1. Sc3Au2Ga4 (space group C2/m), 197Au Mössbauer spectrum: r²SCAN quadrupole splitting (Au) 3.65 mm/s, field gradient Vzz (Au) 34.2 ×10²¹ V/m², field gradient's asymmetry (Au) 0.17
2. Ca2CuAu6 (space group P-3m1), 197Au Mössbauer spectrum: r²SCAN quadrupole splitting (Au) -1.98 mm/s, field gradient Vzz (Au) -18.2 ×10²¹ V/m², field gradient's asymmetry (Au) 0.39
3. IrScSi (space group P-62m, #189), Mössbauer signal from 193Ir nuclei: r²SCAN quadrupole splitting (Ir) 2.32 mm/s, field gradient Vzz (Ir) 15.0 ×10²¹ V/m², field gradient's asymmetry (Ir) 0.04
4. IrLa8Pt2Ru (space group P2/m, #10), Mössbauer signal from 193Ir nuclei: r²SCAN quadrupole splitting (Ir) 3.57 mm/s, field gradient Vzz (Ir) 22.1 ×10²¹ V/m², field gradient's asymmetry (Ir) 0.53
5. Ga5IrSc6 (space group Cmmm, #65), Mössbauer signal from 193Ir nuclei: r²SCAN quadrupole splitting (Ir) 0.84 mm/s, field gradient Vzz (Ir) 4.98 ×10²¹ V/m², field gradient's asymmetry (Ir) 0.75
6. AuSiY2 (space group Amm2, #38), Mössbauer signal from 197Au nuclei: r²SCAN quadrupole splitting (Au) 1.55 mm/s, field gradient Vzz (Au) 13.3 ×10²¹ V/m², field gradient's asymmetry (Au) 0.78
7. Ir2O7Sr3 (space group I4/mmm, #139), Mössbauer signal from 193Ir nuclei: r²SCAN quadrupole splitting (Ir) -0.82 mm/s, field gradient Vzz (Ir) -5.31 ×10²¹ V/m², field gradient's asymmetry (Ir) 0.00
8. Ga9Ir2La3 (space group Immm, #71), Mössbauer signal from 193Ir nuclei: r²SCAN quadrupole splitting (Ir) -1.49 mm/s, field gradient Vzz (Ir) -9.46 ×10²¹ V/m², field gradient's asymmetry (Ir) 0.38
9. Au2Ni3Sr (space group P6/mmm, #191), Mössbauer signal from 197Au nuclei: r²SCAN quadrupole splitting (Au) -3.70 mm/s, field gradient Vzz (Au) -34.9 ×10²¹ V/m², field gradient's asymmetry (Au) 0.00
10. AuNb2Zn (space group P21/m, #11), Mössbauer signal from 197Au nuclei: r²SCAN quadrupole splitting (Au) -1.74 mm/s, field gradient Vzz (Au) -16.2 ×10²¹ V/m², field gradient's asymmetry (Au) 0.26
11. AuPt2Sr5 (space group I4/mcm, #140), Mössbauer signal from 197Au nuclei: r²SCAN quadrupole splitting (Au) -1.50 mm/s, field gradient Vzz (Au) -14.1 ×10²¹ V/m², field gradient's asymmetry (Au) 0.00
12. CaIrO3 (space group R-3), 193Ir Mössbauer spectrum: r²SCAN quadrupole splitting (Ir) -1.33 mm/s, field gradient Vzz (Ir) -8.62 ×10²¹ V/m², field gradient's asymmetry (Ir) 0.00
13. AlIrNiTi (space group F-43m, #216), Mössbauer signal from 193Ir nuclei: r²SCAN quadrupole splitting (Ir) 0.13 mm/s, field gradient Vzz (Ir) 0.86 ×10²¹ V/m², field gradient's asymmetry (Ir) 0.00
14. AuSrZn (space group C2/m, #12), Mössbauer signal from 197Au nuclei: r²SCAN quadrupole splitting (Au) 1.25 mm/s, field gradient Vzz (Au) 11.4 ×10²¹ V/m², field gradient's asymmetry (Au) 0.46
15. Au2Ba8PdZn (space group P2/m, #10), Mössbauer signal from 197Au nuclei: r²SCAN quadrupole splitting (Au) 0.23 mm/s, field gradient Vzz (Au) 1.96 ×10²¹ V/m², field gradient's asymmetry (Au) 0.79
16. In4Ir2Mg (space group R-3m, #166), Mössbauer signal from 193Ir nuclei: r²SCAN quadrupole splitting (Ir) 0.33 mm/s, field gradient Vzz (Ir) 2.15 ×10²¹ V/m², field gradient's asymmetry (Ir) 0.00
17. Al2IrPt (space group P4/mmm, #123), Mössbauer signal from 193Ir nuclei: r²SCAN quadrupole splitting (Ir) -1.06 mm/s, field gradient Vzz (Ir) -6.89 ×10²¹ V/m², field gradient's asymmetry (Ir) 0.00
18. Au2CaY (space group P4/mmm, #123), Mössbauer signal from 197Au nuclei: r²SCAN quadrupole splitting (Au) -1.04 mm/s, field gradient Vzz (Au) -9.20 ×10²¹ V/m², field gradient's asymmetry (Au) 0.64
19. La4IrSn (space group P21/m), 193Ir Mössbauer spectrum: r²SCAN quadrupole splitting (Ir) 3.35 mm/s, field gradient Vzz (Ir) 19.0 ×10²¹ V/m², field gradient's asymmetry (Ir) 0.96
20. AlAu2Ti (space group P4/mmm, #123), Mössbauer signal from 197Au nuclei: r²SCAN quadrupole splitting (Au) -0.26 mm/s, field gradient Vzz (Au) -2.48 ×10²¹ V/m², field gradient's asymmetry (Au) 0.00
21. La2Ni3Ir (space group R-3m), 193Ir Mössbauer spectrum: r²SCAN quadrupole splitting (Ir) -4.79 mm/s, field gradient Vzz (Ir) -31.1 ×10²¹ V/m², field gradient's asymmetry (Ir) 0.00
22. Au2CaIn2Mg2 (space group R-3m, #166), Mössbauer signal from 197Au nuclei: r²SCAN quadrupole splitting (Au) 1.98 mm/s, field gradient Vzz (Au) 18.7 ×10²¹ V/m², field gradient's asymmetry (Au) 0.00
23. AsAuLa (space group P3m1, #156), Mössbauer signal from 197Au nuclei: r²SCAN quadrupole splitting (Au) 0.57 mm/s, field gradient Vzz (Au) 5.36 ×10²¹ V/m², field gradient's asymmetry (Au) 0.00
24. AuC2Rb (space group P4/mmm, #123), Mössbauer signal from 197Au nuclei: r²SCAN quadrupole splitting (Au) -10.74 mm/s, field gradient Vzz (Au) -101 ×10²¹ V/m², field gradient's asymmetry (Au) 0.00